Computed values

Task: estimate the rev-vdW-DF2 on r2SCAN+rVV10 geometries result for the reaction Si-H + H2S → Si-SH + H2 of one molecule with one Si-H bond in amorphous Si:H at 10 at.% H concentration (cell composition H12Si108) (averaged over 3 representative bonds) (remark: barely checked against measurements; a learned potential made the glass; some cells of the glass have a lower form; probably about 0.2 eV too low, to judge by coupled cluster on molecules).
Answer: transition state energy ETS (referenced to the free gas and pristine glass) 1.66 eV

Task: estimate the rev-vdW-DF2 result for SiBrI3 adsorbed on Si-terminated ZrSi2(021) (axes c < a < b) (remark: an adsorbed state has a lower form, perhaps behind a barrier; some starts fell apart, so it may be short-lived).
Answer: ΔZPE_ads -0.01 eV, q_Bader(ads) -0.41 e, change in work function due to adsorption of one adsorbate per 0.92 nm² -0.23 eV and highest-frequency harmonic mode of the adsorbate 400 1/cm

Task: estimate the r²SCAN result for an O atom (neighbours Ga at 1.81 Å (which has 4 O), Zn at 1.92 Å (4 O), Zn at 1.97 Å (4 O); 2.63 Å from the defect) at an O vacancy (charge +2; the missing O was bonded to 2 Ga and 2 Zn; nearest metals Ga at 2.0 Å, Zn at 2.4 Å, Ga at 2.8 Å, Zn at 2.9 Å and Zn at 3.3 Å) in amorphous In-Ga-Zn-O (In:Ga:Zn = 1:4:1) (remark: not checked against measurements; a learned potential made the glass; without the cell's charged background, about 0.2 eV higher per unit of positive charge; with the core hole its sign may differ).
Answer: initial-state chemical shift of the O 1s binding energy from its mean in the defect-free film -0.10 eV and initial-state chemical shift of the O 1s XPS binding energy from the same atom's defect-free value 0.55 eV

Task: estimate the one-shot HSE06 on r2SCAN+rVV10 orbitals and geometries result for a freestanding (011)-oriented HfO2 thin film 8 cation layers thick, cut from the ferroelectric orthorhombic Pca2_1 phase (polar along c, each face carrying 4 H2O per 37 Å² cell, with 1 H⁺ fewer on the positive face and 1 more on the negative face) (remark: not checked against measurements; the bare film is only metastable; some molecules are loosely bound and turn easily; sensitive to the arrangement of H).
Answer: shift in bulk-based ionization potential from the bare-slab value (averaged over both surfaces) 0.35 eV

Task: estimate the rev-vdW-DF2 result for Al(N,N'-dimethylacetamidinate)I2 on Al-terminated NiAl(100) (Me-amd: N,N'-dimethylacetamidinate) (remark: a bond is so stretched that an adsorbate may be little more than its pieces).
Answer: intramolecular Al–C bond length of the adsorbed species 2.52 angstrom and d(C–C) in the adsorbate 1.52 angstrom

Task: estimate the r²SCAN result for P on Si's site next to interstitial O in beta-Si3N4 [P63/m] (net spin 1 μB at charge -2 and 0 μB at charge -3, in a metastable form at charge -3) (remark: one charge is never the lowest (negative U); one vibration describes it poorly; such barriers missed their lab check, and real ones can be far lower).
Answer: classical barrier for electron capture at charge state -2 (configuration-coordinate diagram) 0.88 eV, nonradiative electron capture barrier in the Marcus approximation, charge state -2 before capture 0.12 eV and Marcus hole-capture barrier, q = -3 0.57 eV

Q: What does DFT-LDA give for La:HfO2 in the antipolar Pbca phase, 6.25 cation% La, with compensating V_O on 1.56% of O sites (epitaxially strained to the (001) plane of the polar phase at +3% biaxial strain, in its own lowest-energy orientation, single Hf30La2O63 SQS) (remark: not checked against measurements)?
A: The smallest of the three pseudocubic lattice parameters is 4.859 angstrom, the pseudocubic lattice parameter bpc, with apc ≤ bpc ≤ cpc is 5.153 angstrom and the longest pseudocubic lattice parameter is 5.368 angstrom.

Q: What does transition-state theory on rev-vdW-DF2//r2SCAN+rVV10 give for the etch step Br2(g) → Br (on a further Ge) + Br (on the site's neighbour Ge and the site's own Ge), with the surface's Ge-Ge (the named bond) parted (the first reaction of Br2 near the Ge-Ge back bond of (*Ge)2(*GeBr)GeBr) on (2×1) Ge(100) with one bromine atom chemisorbed on each atom of the surface dimers (supercell cross-section 1.28 nm²) (remark: r2SCAN+rVV10 missed its lab check on barriers; a higher saddle may lie on the way; another bond may react more easily)?
A: The log10 of the elementary-step rate per free surface site in s⁻¹ from the gas at p = 1 Torr and T = 25 °C is -7.3, the log10 of the elementary-step rate per free surface site in s⁻¹ from the gas at p = 1 Torr and T = 250 °C is -3.3, the log10 of the elementary-step rate per free surface site in s⁻¹ from the gas at p = 1 Torr and T = 600 °C is -1.1, the log10 of the rate constant in s⁻¹ for reaction from the adsorbed state at 25 °C is -1.0, the log10 of the rate constant in s⁻¹ for reaction from the adsorbed state at 250 °C is 4.6 and the log10 of the rate constant in s⁻¹ for reaction from the adsorbed state at 600 °C is 7.6.